Formula	Theory	Work of separation without relaxation [J m⁻²]	out-of-plane spacing between the 2D layer and the electrode [angstrom]	Contact work function [eV]	Vacuum-level shift ΔE_vac upon sheet adsorption [eV]
MoS2 monolayer/Tl (0001)	r2SCAN+rVV10	0.498	3.063	3.558	0.902
GeS monolayer/Ti2CCl2	r2SCAN+rVV10	0.276	3.197	4.625	0.105